First-principles data

DFT-PBE gives zincblende InP a bulk modulus B0 of 59 GPa. Measurements on InP (F-43m) find a bulk modulus of 71.1 GPa (zincblende, ultrasonic).

DFT-PBE gives LaYAl2O6 (space group Imm2) an E_f of -3.27 eV per atom.